Calculated properties

| Compound | Symmetry | Case | Theory | Remark | Result |
|---|---|---|---|---|---|
| Au4Cu | C2/m | neutral Au-on-Cu antisite, 30-atom cell | HSE03 | - | density of states within about 0.4 eV of the Fermi level 0.240 states/eV per atom |
| Nb3Al5 | P4/mmm | Ge substituting for Al (next to 6 Al and 6 Nb), 1 in 20 | MS-PBEl | - | density of states within about 0.4 eV of the Fermi level 0.444 states/eV per atom |
| BaMgAg | Pnma | - | HSE06 | - | density of states within about 0.4 eV of the Fermi level 0.592 states/eV per atom |
| gamma-Nb4N3 | I4/mmm | Ir substituting for Nb (5-fold site), 1 in 20 | PBEsol | - | density of states within about 0.4 eV of the Fermi level 0.439 states/eV per atom |
| Cu<sub>2</sub>Ga<sub>9</sub>Sc<sub>3</sub> | Immm | - | r2SCAN | - | density of states within about 0.4 eV of the Fermi level 0.324 states/eV per atom |
| CCrFe<sub>2</sub>Sn | P4/mmm | Mn<sub>Cr</sub> defect, dopant: Mn, 25% | PBEsol | - | density of states within about 0.4 eV of the Fermi level 0.932 states/eV per atom; spin polarisation near the Fermi level -23.30 %; net spin moment of the cell 11.71 μB; largest spin moment on one atom 1.538 μB |
| SeTa<sub>2</sub> | P4/nmm | Sb<sub>Ta</sub> defect (13-fold site), dopant: Sb, 6.25% | OFR2 | doubtful: the average over energy may be far from the value at the Fermi level itself, and can even change the other way | density of states within about 0.4 eV of the Fermi level 0.456 states/eV per atom |
| La2NiCuGe4 | C2 | Ga substituting for Ge (site 2 of 4), 1 in 16 | PBEsol | - | density of states within about 0.4 eV of the Fermi level 0.374 states/eV per atom |
| Zr2WMo3 | R-3m | Ti substituting for W, 1 in 4 | PBEsol | - | density of states within about 0.4 eV of the Fermi level 0.668 states/eV per atom |
| Mo<sub>3</sub>Ni | Pm-3n | Ta<sub>Mo</sub> defect, 1-in-24 replacement | r2SCAN | - | density of states within about 0.4 eV of the Fermi level 1.066 states/eV per atom |
| AlGa<sub>2</sub>Rh<sub>4</sub>Y | R-3m | neutral Rh<sub>Ga</sub> defect, 32-atom simulation cell | PBEsol | - | density of states within about 0.4 eV of the Fermi level 0.374 states/eV per atom |
| AsCNTi<sub>3</sub> | P-3m1 | O<sub>N</sub> defect, 1-in-8 replacement | HSE06 | - | density of states within about 0.4 eV of the Fermi level 0.306 states/eV per atom |
| AsNi<sub>2</sub>PRh<sub>2</sub> | P4mm | Ir<sub>Rh</sub> defect (next to 1 P), 1-in-8 replacement | rVV10 | - | density of states within about 0.4 eV of the Fermi level 0.295 states/eV per atom |
| Hf4FeGa | P4/mcc | - | HSE06 | - | density of states within about 0.4 eV of the Fermi level 0.633 states/eV per atom |
| Ag<sub>3</sub>O | P-31m | neutral V<sub>Ag</sub> defect, 24-atom simulation cell | r²SCAN+D4 | - | density of states within about 0.4 eV of the Fermi level 0.359 states/eV per atom |
| B<sub>6</sub>Ta<sub>2</sub>W | R-3m | - | MS2 | - | density of states within about 0.4 eV of the Fermi level 0.339 states/eV per atom; energy of mixing from TaB2 and WB2 in the P6/mmm structure -0.764 meV/atom |
| BNiRh<sub>2</sub>Y | P2/m | Mn<sub>Ni</sub> defect, 1-in-6 replacement | HSE06 | - | density of states within about 0.4 eV of the Fermi level 0.127 states/eV per atom; spin polarisation near the Fermi level -46.53 %; net spin moment of the cell 3.058 μB; largest spin moment on one atom 3.173 μB |
| FeMoV<sub>6</sub> | Pm-3 | - | r2SCAN | - | density of states within about 0.4 eV of the Fermi level 1.033 states/eV per atom |
| Al<sub>9</sub>Pd<sub>2</sub>Sr<sub>3</sub> | Immm | Sn<sub>Al</sub> defect (4-fold site), dopant: Sn, 3.7% | r2SCAN | doubtful: the cells may differ in a second way, such as a distortion that only some of them made, so their differences needn't come from the stated change | density of states within about 0.4 eV of the Fermi level 0.350 states/eV per atom |
| Nb<sub>2</sub>Pt | P4/nmm | - | PBEsol | - | density of states within about 0.4 eV of the Fermi level 0.837 states/eV per atom |
| GeSi<sub>2</sub>Sn | R-3m | Sb<sub>Si</sub> defect (next to 3 Ge and 1 Sn), 1-in-16 replacement | HISS | - | density of states within about 0.4 eV of the Fermi level 0.145 states/eV per atom |
| MoPd<sub>4</sub>W | Pmmn | - | rSCAN | - | density of states within about 0.4 eV of the Fermi level 0.599 states/eV per atom |
| PdPtSn | P-62m | - | HSE06 | doubtful | density of states within about 0.4 eV of the Fermi level 0.223 states/eV per atom |
| Au<sub>2</sub>RhY | P4/mmm | - | HISS | - | density of states within about 0.4 eV of the Fermi level 0.144 states/eV per atom |